Relaxed structures from a DFT study of atomic H adsorbed on Al-terminated Al3Ti(110) precovered with 3.6 N(CH3)2 per nm²

They can include metastable forms and reference structures, such as a clean host or a free molecule. Learned potentials proposed many of the starting structures, and made any amorphous part.

A slab (Al66C10H31N5Ti18), relaxed in rev-vdW-DF2 with the first 48 atoms held:
130
Lattice="10.842 0 0 -2.7105 12.9145 0 0 0 25" pbc="T T F"
Al 1.355 2.152 6
Al 4.066 2.152 6
Al 6.776 2.152 6
Al 9.487 2.152 6
Al -1.355 6.457 6
Al 1.355 6.457 6
Al 4.066 6.457 6
Al 6.776 6.457 6
Al -1.355 10.762 6
Al 1.355 10.762 6
Al 4.066 10.762 6
Al 6.776 10.762 6
Al 0 0 7.355
Ti 2.711 0 7.355
Al 5.421 0 7.355
Ti 8.132 0 7.355
Ti 0 4.305 7.355
Al 2.71 4.305 7.355
Ti 5.421 4.305 7.355
Al 8.132 4.305 7.355
Al 0 8.61 7.355
Ti 2.711 8.61 7.355
Al 5.421 8.61 7.355
Ti 8.131 8.61 7.355
Al 1.355 2.152 8.71
Al 4.066 2.152 8.71
Al 6.776 2.152 8.71
Al 9.487 2.152 8.71
Al -1.355 6.457 8.71
Al 1.355 6.457 8.71
Al 4.066 6.457 8.71
Al 6.776 6.457 8.71
Al -1.355 10.762 8.71
Al 1.355 10.762 8.71
Al 4.066 10.762 8.71
Al 6.776 10.762 8.71
Ti 0 0 10.066
Al 2.711 0 10.066
Ti 5.421 0 10.066
Al 8.132 0 10.066
Al 0 4.305 10.066
Ti 2.71 4.305 10.066
Al 5.421 4.305 10.066
Ti 8.132 4.305 10.066
Ti 0 8.61 10.066
Al 2.711 8.61 10.066
Ti 5.421 8.61 10.066
Al 8.131 8.61 10.066
Al 1.343 2.143 11.429
Al 4.07 2.147 11.415
Al 6.762 2.141 11.419
Al 9.489 2.135 11.426
Al 1.362 6.452 11.42
Al 4.052 6.451 11.425
Al 6.774 6.465 11.421
Al 9.485 6.458 11.412
Al -1.352 10.758 11.396
Al 1.366 10.761 11.397
Al 4.08 10.762 11.408
Al 6.767 10.76 11.407
Ti 8.155 0.056 12.717
Ti 5.411 4.343 12.736
Ti 2.711 8.659 12.717
Ti 8.138 8.668 12.72
Ti -0.038 4.281 12.756
Al 8.069 4.38 12.845
Al -2.683 12.9 12.848
Ti 0.028 12.91 12.754
Al 5.454 0.012 12.879
Al 2.698 4.305 12.936
Al 5.422 8.628 12.925
Al 0.008 8.613 13.009
Al -1.327 10.773 14.04
Al 1.363 10.78 14.041
Al 1.423 2.079 14.136
Al 4.075 2.126 14.118
Al -1.333 6.443 14.096
Al 1.321 6.407 14.114
Al 4.068 10.765 14.121
Al 6.795 10.765 14.12
Al 6.798 2.129 14.152
H 9.78 3.696 14.2
Al 4.059 6.472 14.153
Al 6.768 6.468 14.159
Al 9.538 1.94 14.252
N 5.393 2.028 15.635
N 8.196 6.422 15.617
N 2.649 6.476 15.627
N 5.435 10.707 15.63
N 0.136 1.889 15.684
H 2.565 8.593 15.815
H -2.484 12.685 15.846
H 2.654 12.828 15.85
H 8.134 4.317 15.906
H 8.273 8.532 15.862
H 5.436 8.595 15.887
H 5.419 4.125 15.964
H 2.722 4.386 15.978
H 5.429 12.809 15.952
H 0.069 3.972 16.073
C 2.492 7.694 16.445
C 0.338 0.664 16.477
C 5.275 0.818 16.468
C 5.384 3.188 16.543
C 8.217 5.242 16.497
C 2.665 5.327 16.545
C 8.343 7.618 16.47
C 5.44 9.514 16.493
C 5.435 11.873 16.532
C 0.131 3.024 16.624
H 1.354 0.646 16.916
H 1.504 7.7 16.946
H 4.292 0.792 16.975
H -1.515 7.614 16.979
H 9.155 5.211 17.08
H 4.553 9.514 17.149
H 6.336 9.513 17.137
H 6.062 0.807 17.242
H 1.054 3.023 17.232
H 4.47 3.185 17.164
H 6.254 3.151 17.224
H 1.751 5.315 17.165
H 7.374 5.281 17.211
H 3.535 5.389 17.225
H 7.557 7.635 17.246
H 3.271 7.734 17.227
H 4.547 11.85 17.186
H 6.329 11.855 17.18
H 10.448 0.616 17.301
H 10.113 2.95 17.317

A slab (Al66C10H31N5Ti18), relaxed in rev-vdW-DF2 with the first 48 atoms held:
130
Lattice="10.842 0 0 -2.7105 12.9145 0 0 0 25" pbc="T T F"
Al 1.355 2.152 6
Al 4.066 2.152 6
Al 6.776 2.152 6
Al 9.487 2.152 6
Al -1.355 6.457 6
Al 1.355 6.457 6
Al 4.066 6.457 6
Al 6.776 6.457 6
Al -1.355 10.762 6
Al 1.355 10.762 6
Al 4.066 10.762 6
Al 6.776 10.762 6
Al 0 0 7.355
Ti 2.711 0 7.355
Al 5.421 0 7.355
Ti 8.132 0 7.355
Ti 0 4.305 7.355
Al 2.71 4.305 7.355
Ti 5.421 4.305 7.355
Al 8.132 4.305 7.355
Al 0 8.61 7.355
Ti 2.711 8.61 7.355
Al 5.421 8.61 7.355
Ti 8.131 8.61 7.355
Al 1.355 2.152 8.71
Al 4.066 2.152 8.71
Al 6.776 2.152 8.71
Al 9.487 2.152 8.71
Al -1.355 6.457 8.71
Al 1.355 6.457 8.71
Al 4.066 6.457 8.71
Al 6.776 6.457 8.71
Al -1.355 10.762 8.71
Al 1.355 10.762 8.71
Al 4.066 10.762 8.71
Al 6.776 10.762 8.71
Ti 0 0 10.066
Al 2.711 0 10.066
Ti 5.421 0 10.066
Al 8.132 0 10.066
Al 0 4.305 10.066
Ti 2.71 4.305 10.066
Al 5.421 4.305 10.066
Ti 8.132 4.305 10.066
Ti 0 8.61 10.066
Al 2.711 8.61 10.066
Ti 5.421 8.61 10.066
Al 8.131 8.61 10.066
Al 1.343 2.143 11.428
Al 4.07 2.147 11.415
Al 6.763 2.142 11.42
Al 9.489 2.135 11.427
Al 1.362 6.453 11.421
Al 4.052 6.451 11.426
Al 6.774 6.465 11.422
Al 9.484 6.458 11.412
Al -1.352 10.759 11.396
Al 1.366 10.762 11.397
Al 4.08 10.762 11.409
Al 6.767 10.76 11.407
Ti 8.154 0.055 12.716
Ti 5.411 4.344 12.737
Ti 2.71 8.659 12.717
Ti 8.137 8.669 12.72
Ti -0.037 4.282 12.755
Al 8.07 4.379 12.847
Al -2.684 12.9 12.849
Ti 0.027 12.911 12.754
Al 5.453 0.013 12.879
Al 2.698 4.307 12.937
Al 5.421 8.629 12.925
Al 0.007 8.614 13.009
Al -1.328 10.773 14.041
Al 1.361 10.78 14.041
Al 1.423 2.08 14.134
Al 4.075 2.128 14.119
Al -1.333 6.444 14.096
Al 1.321 6.408 14.115
Al 4.067 10.765 14.121
Al 6.794 10.766 14.12
Al 9.536 1.942 14.25
Al 6.798 2.127 14.152
H 9.774 3.699 14.197
Al 4.059 6.473 14.154
Al 6.768 6.469 14.159
N 5.393 2.029 15.636
N 8.196 6.425 15.617
N 2.649 6.477 15.628
N 5.434 10.708 15.63
N 0.135 1.894 15.682
H 2.562 8.594 15.814
H -2.492 12.69 15.847
H 8.132 4.321 15.909
H 8.274 8.536 15.86
H 5.437 8.595 15.888
H 2.649 12.829 15.851
H 5.423 4.126 15.964
H 2.723 4.388 15.98
H 5.425 12.809 15.951
H 0.07 3.978 16.069
C 2.49 7.696 16.445
C 0.333 0.669 16.477
C 5.272 0.82 16.469
C 5.386 3.19 16.543
C 8.214 5.247 16.499
C 2.667 5.329 16.547
C 8.344 7.622 16.469
C 5.442 9.514 16.493
C 5.432 11.874 16.532
C 0.129 3.03 16.621
H 1.348 0.649 16.916
H 1.502 7.701 16.946
H 4.289 0.795 16.976
H -1.513 7.617 16.976
H 9.151 5.216 17.083
H 6.34 9.515 17.136
H 6.059 0.807 17.243
H 1.05 3.028 17.232
H 4.473 3.188 17.165
H 6.257 3.152 17.223
H 1.753 5.317 17.167
H 7.37 5.286 17.211
H 3.537 5.392 17.225
H 7.56 7.639 17.246
H 3.269 7.737 17.227
H 4.556 9.514 17.152
H 4.542 11.849 17.186
H 6.325 11.857 17.18
H 10.441 0.625 17.301
H 10.108 2.958 17.31

A slab (Al66C10H31N5Ti18), relaxed in rev-vdW-DF2 with the first 48 atoms held:
130
Lattice="10.842 0 0 -2.7105 12.9145 0 0 0 25" pbc="T T F"
Al 1.355 2.152 6
Al 4.066 2.152 6
Al 6.776 2.152 6
Al 9.487 2.152 6
Al -1.355 6.457 6
Al 1.355 6.457 6
Al 4.066 6.457 6
Al 6.776 6.457 6
Al -1.355 10.762 6
Al 1.355 10.762 6
Al 4.066 10.762 6
Al 6.776 10.762 6
Al 0 0 7.355
Ti 2.711 0 7.355
Al 5.421 0 7.355
Ti 8.132 0 7.355
Ti 0 4.305 7.355
Al 2.71 4.305 7.355
Ti 5.421 4.305 7.355
Al 8.132 4.305 7.355
Al 0 8.61 7.355
Ti 2.711 8.61 7.355
Al 5.421 8.61 7.355
Ti 8.131 8.61 7.355
Al 1.355 2.152 8.71
Al 4.066 2.152 8.71
Al 6.776 2.152 8.71
Al 9.487 2.152 8.71
Al -1.355 6.457 8.71
Al 1.355 6.457 8.71
Al 4.066 6.457 8.71
Al 6.776 6.457 8.71
Al -1.355 10.762 8.71
Al 1.355 10.762 8.71
Al 4.066 10.762 8.71
Al 6.776 10.762 8.71
Ti 0 0 10.066
Al 2.711 0 10.066
Ti 5.421 0 10.066
Al 8.132 0 10.066
Al 0 4.305 10.066
Ti 2.71 4.305 10.066
Al 5.421 4.305 10.066
Ti 8.132 4.305 10.066
Ti 0 8.61 10.066
Al 2.711 8.61 10.066
Ti 5.421 8.61 10.066
Al 8.131 8.61 10.066
Al 1.365 2.163 11.425
Al 4.058 2.158 11.418
Al 6.785 2.159 11.418
Al 9.482 2.164 11.426
Al 4.066 6.445 11.396
Al -1.343 6.464 11.404
Al 1.345 6.45 11.404
Al 6.776 6.459 11.396
Al -1.365 10.771 11.429
Al 1.357 10.766 11.443
Al 4.061 10.767 11.44
Al 6.784 10.771 11.421
Ti 0.001 4.285 12.704
Ti 2.713 8.598 12.718
Ti 8.126 8.561 12.717
Ti 0.005 12.865 12.743
Ti 5.425 12.898 12.723
Ti 5.421 4.298 12.765
Al 2.703 4.312 12.879
Al 8.142 4.31 12.876
Al -0.023 8.595 12.878
Al 2.715 12.886 12.927
Al 0.008 0.003 12.956
Al 5.438 8.623 12.991
Al 6.762 6.443 14.039
Al 4.076 6.461 14.037
Al 1.349 2.229 14.149
Al 4.082 2.174 14.126
Al 6.769 2.175 14.128
Al 9.499 2.233 14.149
Al 1.374 6.483 14.104
Al 9.482 6.468 14.116
Al 6.75 10.797 14.121
H 2.642 9.496 14.208
Al -1.352 10.733 14.158
Al 4.083 10.82 14.206
Al 1.362 10.812 14.256
N 2.746 2.306 15.631
N 8.105 2.332 15.633
N 0.018 6.546 15.612
N 8.083 10.738 15.632
H 2.834 4.422 15.832
H 8.018 4.449 15.818
H 7.997 8.621 15.824
N 2.772 10.939 15.767
H 0.009 4.445 15.934
H 0.031 8.658 15.864
H 5.426 0.128 16
H 2.651 0.215 15.987
H 8.206 0.247 16.005
H -2.685 12.829 15.977
H 2.894 8.836 16.089
C 7.958 3.55 16.448
C 2.891 3.518 16.457
C 0.021 5.38 16.515
C 0.054 7.741 16.472
C 7.924 9.521 16.453
C 8.106 11.889 16.547
C 2.673 1.159 16.554
C 8.19 1.195 16.564
C 2.757 12.132 16.616
C 2.907 9.773 16.665
H 3.871 3.519 16.972
H 6.978 3.555 16.962
H 6.934 9.517 16.951
H 0.973 7.742 17.084
H 1.762 1.226 17.177
H 3.543 1.154 17.232
H 9.107 1.268 17.177
H 2.099 3.557 17.224
H 8.749 3.595 17.217
H -0.862 5.409 17.176
H 0.92 5.397 17.156
H -0.81 7.745 17.158
H 8.7 9.482 17.237
H 3.862 9.828 17.223
H -1.86 11.831 17.219
H 7.197 11.903 17.175
H 3.661 12.168 17.248
H 7.326 1.197 17.252
H 1.882 12.112 17.289
H 2.084 9.756 17.403

A slab (Al66C10H31N5Ti18), relaxed in rev-vdW-DF2 with the first 48 atoms held:
130
Lattice="10.842 0 0 -2.7105 12.9145 0 0 0 25" pbc="T T F"
Al 1.355 2.152 6
Al 4.066 2.152 6
Al 6.776 2.152 6
Al 9.487 2.152 6
Al -1.355 6.457 6
Al 1.355 6.457 6
Al 4.066 6.457 6
Al 6.776 6.457 6
Al -1.355 10.762 6
Al 1.355 10.762 6
Al 4.066 10.762 6
Al 6.776 10.762 6
Al 0 0 7.355
Ti 2.711 0 7.355
Al 5.421 0 7.355
Ti 8.132 0 7.355
Ti 0 4.305 7.355
Al 2.71 4.305 7.355
Ti 5.421 4.305 7.355
Al 8.132 4.305 7.355
Al 0 8.61 7.355
Ti 2.711 8.61 7.355
Al 5.421 8.61 7.355
Ti 8.131 8.61 7.355
Al 1.355 2.152 8.71
Al 4.066 2.152 8.71
Al 6.776 2.152 8.71
Al 9.487 2.152 8.71
Al -1.355 6.457 8.71
Al 1.355 6.457 8.71
Al 4.066 6.457 8.71
Al 6.776 6.457 8.71
Al -1.355 10.762 8.71
Al 1.355 10.762 8.71
Al 4.066 10.762 8.71
Al 6.776 10.762 8.71
Ti 0 0 10.066
Al 2.711 0 10.066
Ti 5.421 0 10.066
Al 8.132 0 10.066
Al 0 4.305 10.066
Ti 2.71 4.305 10.066
Al 5.421 4.305 10.066
Ti 8.132 4.305 10.066
Ti 0 8.61 10.066
Al 2.711 8.61 10.066
Ti 5.421 8.61 10.066
Al 8.131 8.61 10.066
Al 1.364 2.149 11.404
Al 4.068 2.136 11.398
Al 6.783 2.154 11.395
Al 9.492 2.154 11.399
Al -1.342 6.466 11.436
Al 1.353 6.476 11.426
Al 4.078 6.466 11.422
Al 6.773 6.461 11.418
Al -1.368 10.773 11.421
Al 1.363 10.768 11.423
Al 4.056 10.766 11.418
Al 6.775 10.77 11.412
Ti 5.436 4.251 12.72
Ti 2.689 8.549 12.742
Ti 8.108 8.607 12.71
Ti 0 12.868 12.71
Ti 8.13 -0.001 12.755
Al 2.772 4.21 12.822
Ti 0.037 4.288 12.75
Al -0.031 8.636 12.924
Al 5.398 8.592 12.932
Al -2.706 12.898 12.872
Al 2.702 12.902 12.882
Al 8.147 4.328 13.029
Al 6.797 2.131 14.036
Al 9.487 2.146 14.036
Al 1.348 2.112 14.095
Al 4.081 2.14 14.117
H 1.169 4.823 14.131
Al 4.048 6.417 14.145
Al 6.781 6.502 14.116
Al 9.419 6.548 14.143
Al 4.073 10.789 14.122
Al 6.741 10.803 14.114
Al 1.31 6.594 14.238
Al -1.377 10.818 14.169
Al 1.345 10.817 14.163
N 2.698 2.223 15.604
N 5.451 6.427 15.624
N 2.75 10.898 15.64
N 8.047 10.936 15.64
N -0.112 6.563 15.682
H 5.505 0.1 15.842
H 10.746 0.139 15.824
H 2.706 4.34 15.841
H 5.554 4.311 15.813
H 2.705 0.124 15.946
H -0.201 4.45 15.906
H 5.361 8.515 15.978
H -0.084 8.662 15.998
H 2.702 8.805 15.986
H 8.048 8.849 16.002
C 5.618 5.21 16.442
C 2.695 1.065 16.518
C 2.659 3.427 16.452
C -0.253 5.358 16.523
C 5.415 7.573 16.544
C 2.876 12.113 16.465
C 7.919 12.159 16.451
C -0.133 7.729 16.579
C 2.748 9.745 16.557
C 8.002 9.793 16.566
H 6.605 5.212 16.944
H 6.922 12.203 16.929
H 1.732 3.442 17.05
H 9.613 5.368 17.045
H 3.859 12.136 16.974
H 1.798 1.088 17.161
H 3.581 1.099 17.176
H 3.512 3.427 17.152
H 4.839 5.164 17.224
H 4.535 7.505 17.21
H 6.32 7.589 17.178
H -1.055 7.734 17.186
H 3.663 9.743 17.177
H 1.879 9.796 17.238
H 7.068 9.814 17.157
H 2.088 12.135 17.238
H -2.158 12.172 17.247
H 0.542 5.327 17.29
H 0.728 7.696 17.272
H -1.993 9.836 17.274

A slab (Al66C10H30N5Ti18), relaxed in rev-vdW-DF2 with the first 48 atoms held:
129
Lattice="10.842 0 0 -2.7105 12.9145 0 0 0 25" pbc="T T F"
Al 1.355 2.152 6
Al 4.066 2.152 6
Al 6.776 2.152 6
Al 9.487 2.152 6
Al -1.355 6.457 6
Al 1.355 6.457 6
Al 4.066 6.457 6
Al 6.776 6.457 6
Al -1.355 10.762 6
Al 1.355 10.762 6
Al 4.066 10.762 6
Al 6.776 10.762 6
Al 0 0 7.355
Ti 2.711 0 7.355
Al 5.421 0 7.355
Ti 8.132 0 7.355
Ti 0 4.305 7.355
Al 2.71 4.305 7.355
Ti 5.421 4.305 7.355
Al 8.132 4.305 7.355
Al 0 8.61 7.355
Ti 2.711 8.61 7.355
Al 5.421 8.61 7.355
Ti 8.131 8.61 7.355
Al 1.355 2.152 8.71
Al 4.066 2.152 8.71
Al 6.776 2.152 8.71
Al 9.487 2.152 8.71
Al -1.355 6.457 8.71
Al 1.355 6.457 8.71
Al 4.066 6.457 8.71
Al 6.776 6.457 8.71
Al -1.355 10.762 8.71
Al 1.355 10.762 8.71
Al 4.066 10.762 8.71
Al 6.776 10.762 8.71
Ti 0 0 10.066
Al 2.711 0 10.066
Ti 5.421 0 10.066
Al 8.132 0 10.066
Al 0 4.305 10.066
Ti 2.71 4.305 10.066
Al 5.421 4.305 10.066
Ti 8.132 4.305 10.066
Ti 0 8.61 10.066
Al 2.711 8.61 10.066
Ti 5.421 8.61 10.066
Al 8.131 8.61 10.066
Al 1.349 2.143 11.415
Al 4.073 2.145 11.417
Al 6.767 2.145 11.424
Al 9.493 2.142 11.423
Al 6.784 6.449 11.429
Al 9.48 6.449 11.419
Al 1.361 6.451 11.418
Al 4.059 6.452 11.427
Al -1.359 10.761 11.398
Al 1.358 10.761 11.397
Al 4.077 10.759 11.406
Al 6.765 10.758 11.406
Ti 8.13 0.028 12.708
Ti -0.001 4.312 12.714
Ti 5.42 4.34 12.735
Ti 2.705 8.658 12.716
Ti 8.136 8.655 12.719
Ti 2.71 0 12.758
Al 5.43 -0.001 12.879
Al 2.713 4.314 12.93
Al 8.127 4.292 12.947
Al 5.421 8.618 12.917
Al 8.122 12.911 12.875
Al 0 8.598 13.017
Al -1.345 10.772 14.041
Al 1.345 10.776 14.04
Al 1.374 2.117 14.117
Al 4.046 2.121 14.12
Al -1.329 6.401 14.116
Al 1.325 6.41 14.114
Al 4.055 10.755 14.117
Al 6.787 10.755 14.116
Al 6.779 2.086 14.156
Al 9.486 2.084 14.156
Al 4.07 6.465 14.154
Al 6.774 6.457 14.158
N 0.052 1.995 15.632
N 5.371 2.017 15.633
N 8.184 6.448 15.63
N 2.658 6.473 15.622
N 5.422 10.701 15.621
H 2.57 8.591 15.807
H 8.279 8.564 15.823
H -2.603 12.795 15.844
H 5.429 8.591 15.897
H 2.602 12.818 15.859
H 5.416 12.806 15.921
H -0.002 4.088 15.964
H 5.429 4.115 15.95
H 2.73 4.385 15.981
H 8.111 4.355 15.976
C 2.498 7.693 16.438
C 0.189 0.786 16.462
C 5.236 0.813 16.472
C 0.041 3.153 16.542
C 5.385 3.183 16.535
C 2.68 5.328 16.545
C 8.162 5.296 16.545
C 8.343 7.664 16.452
C 5.428 9.516 16.494
C 5.416 11.876 16.511
H 1.509 7.698 16.937
H 1.175 0.771 16.964
H 4.252 0.804 16.979
H -1.513 7.663 16.957
H 4.539 9.519 17.148
H 6.322 9.525 17.141
H 6.022 0.794 17.247
H 10.249 0.765 17.241
H 6.261 3.138 17.208
H 10.007 3.104 17.216
H 0.95 3.158 17.17
H 4.477 3.195 17.163
H 1.772 5.321 17.173
H 9.072 5.283 17.172
H 3.557 5.391 17.215
H 7.287 5.354 17.217
H 3.275 7.735 17.221
H 7.561 7.706 17.231
H 4.522 11.858 17.158
H 6.304 11.862 17.165
